Calculated properties

MgSiO3 ilmenite (+3% (0001) biaxial strain) was studied in HSE06@PBE, where its theoretical band gap equals 7.23 eV. Experimentally, unstrained MgSiO3 (enstatite, Pbca) has a band gap of 8.8 eV (300 K, normal-incidence specular reflectance).
Within PBEsol, ordered Zn1.5Cd0.5Sn0.5Si0.5O4 (R3m, rhombohedral) (remark: doubtful) is found to have a mean electronic relative permittivity of 4.735 and a long-wavelength refractive index (mean over directions) of 2.176.
ordered InP0.5Sb0.5 (R3m, rhombohedral) (at the lattice parameters of In2PAs) was studied in PBE (remark: doubtful: differences from other cells or methods may come from unequal k-meshes, smearings or other settings; without LO-TO splitting), where its highest zone-center phonon frequency equals 320 cm⁻¹.
Sn2SSe (Cm) was studied in PET-MAD-S 1.6 (machine-learned potential) (remark: doubtful: it relaxed to a cell whose proportions differ from the given one's by over 8%), where its volume equals 26.8 Å³ per atom.
MoRu (P-6m2) was studied in PBE, where its density of states within about 0.2 eV of the Fermi level equals 0.934 states/eV per atom and its mean Fermi velocity equals 4.948 10⁵ m/s.
Within HSE06@PBE, anti-Ruddlesden-Popper Ca4Sb2O (I4/mmm, tetragonal) is found to have a theoretical smallest direct gap of 2.069 eV.
Within PBEsol, Zn4GeSiO8 (I-4) is found to have a lattice constant a of 7.075 Å, a lattice constant c of 6.534 Å, a density of 4.977 g/cm³, a mean distance to the nearest neighbour of 1.776 Å, a shortest distance from O to its first shell of neighbours of 1.650 Å and a longest distance from O to its first shell of neighbours of 1.956 Å.
intermetallic Ru4Pt2NiAl7 (P4mm, tetragonal) (uniaxial [110] strain of -2.4%) was studied in PBEsol, where its density of states within about 0.4 eV of the Fermi level equals 0.452 states/eV per atom, its energy relative to the unstrained cell equals 7.366 meV/atom and its uniaxial stress, positive in tension equals -7.457 GPa.
Within LDA, LuScAlN3 (Imm2) is found to have a volume of 10.8 Å³ per atom.
Within PBE+D3(BJ), TaWSSe3 (P3m1) (-4.5% uniaxial strain along [11-20]) is found to have a theoretical band gap of 0.00 eV.
AcN (actinium nitride) (P63mc, hexagonal) (+1.5% (0001) biaxial strain) was studied in LDA, where its theoretical band gap equals 0.00 eV.
Within MACE-MPA-0 (machine-learned potential), ZrPt7Si8 (zirconium platinum silicide) (Pm, monoclinic) is found to have a shear modulus (Hill average) of 50.94 GPa, a Young's modulus (Hill average) of 139.1 GPa, a Poisson's ratio (Hill average) of 0.365, a longitudinal speed of sound in a polycrystal of 4.653 km/s, a transverse speed of sound in a polycrystal of 2.144 km/s and an elastic Debye temperature of 286.9 K.
Within AM05, ordered In0.5Al0.5N (P3m1, trigonal) (+1.5% (0001) biaxial strain) is found to have a hole mass (harmonic mean over directions) of 0.396 m_e.
Within rev-vdW-DF2, CdSn3O4 (cadmium tin oxide) (P4mm, tetragonal) is found to have a hole mass (harmonic mean over directions) of 0.944 m_e.
Within PBEsol, Li2La2GaSi2 (lithium lanthanum gallium silicide) (Cmc21, orthorhombic) is found to have a volume of 21.0 Å³ per atom.
Within SevenNet-0 (machine-learned potential), CoAg (P-6m2) (-2.4% uniaxial strain along [1-100]) is found to have an energy relative to the unstrained cell of 3.843 meV/atom and a uniaxial stress, positive in tension of -3.436 GPa.